Simulation summary

We ran MS1 on TiZrIn (#194) and found that its cell volume per atom is 20.2 Å3/atom.
When MgHgTe₂ (#31) (at a pressure of 4 GPa) is calculated with r2SCAN+SOC, the calculated E_g (direct) is 1.080 eV.
When Pd₂Ag₂Al (#139) (shear strain of +4.5% between the [100] and [001] directions) is calculated with HSE, the calculated energy band gap is 0.00 eV.
We ran GGA-PBEsol on RbKTl₂Ag₄Te₄ (#12) and found that its lowest zone-center optical phonon frequency (negative if imaginary) is 26.74 1/cm.
We ran r²SCAN on Be₃ZnTe₄ (#215) and found that its cell volume per atom is 24.1 Å3/atom.
We ran revTPSS on MnRh₂Al₃ (#123) ((001)-plane biaxial strain: -0.75%) and found that its net magnetization is 0.39 μB/atom.
We ran r²SCAN on Sr₃Ca₃GeO₈ (#12) ((001)-plane biaxial strain: -1.5%) and found that its lowest zone-center optical phonon frequency (negative if imaginary) is 77.63 1/cm, its average ε_∞ is 3.406 and its long-wavelength index of refraction (isotropic average) is 1.845.
When Mg₂VI₆ (#162) is calculated with r2SCAN+D3(BJ)-ATM, the net magnetization is 0.33 μB/atom.
When CrAl2ScN (P4/mmm) (on the lattice of CrFe2ScN) is calculated with PET-OMat-S (machine-learned potential), the highest zone-center phonon frequency of the computed cell is 661.3 1/cm.
When RbAgBr₂ (#166) is calculated with r2SCAN0+SOC, the calculated energy band gap is 4.50 eV.
We ran evGW@r2SCAN on InHCl (#139) and found that its calculated E_g (direct) is 5.575 eV.
We ran HSE on Ag₂Sb₂O₇ (#12) and found that its density of states N(E) averaged over approximately E_F ± 0.4 eV is 0.205 states/eV per atom.